Calculated properties

Calculations on a neutral Ru atom interacting with a neutral Cs atom in vacuum (lowest state found, referenced to the free atoms) with scalar-relativistic PBE0 (remark: not checked against measurements) yield a pair interaction energy at an interatomic distance of 0.8 Å of 667.1 eV, a pair interaction energy at an interatomic distance of 0.9 Å of 424.3 eV, a pair interaction energy at an interatomic distance of 1 Å of 272.7 eV, a pair interaction energy at an interatomic distance of 1.1 Å of 174.3 eV, a pair interaction energy at an interatomic distance of 1.2 Å of 112.1 eV and a pair interaction energy at an interatomic distance of 1.3 Å of 72.40 eV.
With scalar-relativistic Hartree-Fock, we obtain for a neutral Ar atom interacting with a neutral Re atom in vacuum (lowest state found, referenced to the free atoms) (remark: not checked against measurements; lacks spin-orbit coupling, which matters here) a pair interaction energy at an interatomic distance of 1 Å of 148.2 eV, a pair interaction energy at an interatomic distance of 1.1 Å of 98.40 eV, a pair interaction energy at an interatomic distance of 1.2 Å of 66.43 eV, a pair interaction energy at an interatomic distance of 1.3 Å of 45.68 eV, a pair interaction energy at an interatomic distance of 1.4 Å of 31.96 eV and a pair interaction energy at an interatomic distance of 1.5 Å of 22.71 eV.
Calculations on a neutral Mg atom interacting with a neutral Zr atom in vacuum (lowest state found, referenced to the free atoms) with scalar-relativistic Hartree-Fock (remark: not checked against measurements) yield a pair interaction energy at an interatomic distance of 1.1 Å of 69.40 eV, a pair interaction energy at an interatomic distance of 1.2 Å of 47.77 eV, a pair interaction energy at an interatomic distance of 1.3 Å of 33.03 eV, a pair interaction energy at an interatomic distance of 1.4 Å of 23.15 eV, a pair interaction energy at an interatomic distance of 1.5 Å of 16.58 eV and a pair interaction energy at an interatomic distance of 1.6 Å of 12.19 eV.
Calculations on an isolated F⁰–F⁰ atom pair (lowest state found, referenced to the free atoms) with scalar-relativistic r²SCAN (remark: not checked against measurements) yield a pair interaction energy at an interatomic distance of 0.3 Å of 862.0 eV, a pair interaction energy at an interatomic distance of 0.35 Å of 596.4 eV, a pair interaction energy at an interatomic distance of 0.4 Å of 417.5 eV, a pair interaction energy at an interatomic distance of 0.45 Å of 295.1 eV, a pair interaction energy at an interatomic distance of 0.5 Å of 210.9 eV and a pair interaction energy at an interatomic distance of 0.6 Å of 109.3 eV.
With scalar-relativistic CCSD(T), we obtain for an isolated pair of neutral Nb and Au atoms (lowest electronic state found, relative to the separate atoms) (remark: not checked against measurements) a pair interaction energy at an interatomic distance of 1.3 Å of 63.86 eV, a pair interaction energy at an interatomic distance of 1.4 Å of 40.47 eV, a pair interaction energy at an interatomic distance of 1.5 Å of 25.48 eV, a pair interaction energy at an interatomic distance of 1.6 Å of 15.75 eV, a pair interaction energy at an interatomic distance of 1.8 Å of 5.047 eV and a pair interaction energy at an interatomic distance of 2 Å of 0.240 eV.
With scalar-relativistic MP2, we obtain for an isolated pair of neutral B and Nb atoms (lowest electronic state found, relative to the separate atoms) (remark: not checked against measurements) a pair interaction energy at an interatomic distance of 1.5 Å of -1.363 eV and a pair interaction energy at an interatomic distance of 1.6 Å of -2.495 eV.
Calculations on an isolated pair of neutral Be and Ni atoms (lowest electronic state found, relative to the separate atoms) with scalar-relativistic PBE0 (remark: not checked against measurements) yield a pair interaction energy at an interatomic distance of 0.8 Å of 43.18 eV, a pair interaction energy at an interatomic distance of 0.9 Å of 24.77 eV, a pair interaction energy at an interatomic distance of 1 Å of 14.38 eV, a pair interaction energy at an interatomic distance of 1.1 Å of 8.293 eV, a pair interaction energy at an interatomic distance of 1.2 Å of 4.576 eV and a pair interaction energy at an interatomic distance of 1.3 Å of 2.243 eV.
Calculations on a neutral Ru atom interacting with a neutral Pb atom in vacuum (lowest state found, referenced to the free atoms) with scalar-relativistic ωB97M-V (remark: not checked against measurements; lacks spin-orbit coupling, which matters here) yield a pair interaction energy at an interatomic distance of 1.8 Å of 7.961 eV, a pair interaction energy at an interatomic distance of 2 Å of 1.477 eV, a pair interaction energy at an interatomic distance of 2.2 Å of -1.021 eV and a pair interaction energy at an interatomic distance of 2.4 Å of -1.849 eV.